Simulation summary

formula  space group  case  functional  remark  result
Hf2PdNiSi4  Pm  neutral Pd-on-Si antisite (site 3 of 4), 32-atom cell  r2SCAN+rVV10  -  density of states within about 0.4 eV of the Fermi level 0.446 states/eV per atom
Fe6PdNi5  No. 65  -  r²SCAN  -  lowest optical phonon at the zone centre (negative if imaginary) 123.4 cm⁻¹
Hf4VC5  -  slab cut parallel to the (001) plane, about 11 Å thick ({100} on the underlying cubic axes)  HSE06  -  work function 4.0 eV
HP2-SiS2  -  Cr_Si (site 2 of 3), 1 in 12  r²SCAN  -  computed widest gap near the Fermi level 0.928 eV; computed gap between filled and empty levels 0.928 eV
In5AsSb4  Cm  (010) surface, 6.8 Å film  HISS+SOC  -  electron affinity 4.3 eV
KNaCd2Sb2  P-3m1  Sr substituting for K, 1 in 4  MACE-MPA-0 (machine-learned potential)  -  substitution energy -0.8 eV
(100)-oriented Fe2P surface  No. 62  11.0 Å film  PBEsol  -  surface energy 2.5 J/m2
Sc6Sb5Se  C2/m  neutral O interstitial, 36-atom cell, from the pure elements  r²SCAN  -  defect formation energy -2.6 eV
MgZrNi2  Fm-3m  (110) surface, 8.7 Å film  r²SCAN  -  work function 3.9 eV
rhombohedral perovskite LaAlO3  -  Ta_La, 1 in 8  PBEsol  doubtful: the result may have an error that comes from the set-up or the analysis  mean distance from the doped site to its 12 nearest neighbours 2.602 Å
(111)-oriented Pd6Zn2B surface  No. 225  9.1 Å film  PBEsol  -  computed band gap 0.0 eV
InAl5PAs5  No. 1  -  PBE0  -  computed widest gap near the Fermi level 2.833 eV; computed gap between filled and empty levels 2.833 eV